Simulation summary

Compound; Space group; Functional; Remark; Top optical phonon [cm⁻¹]
hexagonal WGe₂ (tungsten digermanide); P6₂22, #180; DFT-PBEsol; without LO-TO splitting; 252